Calculated properties

ZnCo2Si, (110)-oriented film, about 11 Å thick (on the ordered crystal's own axes), with Ir for the outermost Co
functional: rev-vdW-DF2
density of states within about 0.2 eV of the Fermi energy: 0.543 states/eV per atom

Ni2PtCo (#119)
functional: HISS
density of states within about 0.2 eV of the Fermi energy: 0.423 states/eV per atom
degree of spin polarisation around E_F: -58.64 %
maximum site-projected spin moment: 2.352 Bohr magnetons

Ni2PtFe3(100) surface (#51), 3.6 Å film
functional: BEEF-vdW
density of states within about 0.2 eV of the Fermi energy: 0.971 states/eV per atom
degree of spin polarisation around E_F: -57.26 %
maximum site-projected spin moment: 2.983 Bohr magnetons

Al8CuRh2(010) surface (#12), 6.8 Å film
functional: DFT (LDA)
density of states within about 0.2 eV of the Fermi energy: 0.514 states/eV per atom